crystal & symmetry & system & method & EA [eV] \\
\hline
YWN3 & Ama2 & (010) surface, 21.7 Å film & optPBE-vdW & 3.56 \\
RbHgF₂Br(010) surface & P2₁/m, monoclinic & t_film = 4.8 Å & hybrid DFT (HSE06) & 2.98 \\